Computed values

With HSE06 on r2SCAN+rVV10 geometries, we obtain for perovskite CaTiO3 with 4 Ca replaced by Na and 4 Ti by Ta in a supercell of 8 formula units (one quasi-random cell, stress-free) (remark: not checked against measurements; the perovskite cell's tilts and polarity may come from its cation order) a total energy minus the combined energy of 0.5 CaTiO3 and 0.5 NaTaO3, each in the perovskite structure of 50.9 meV per formula unit.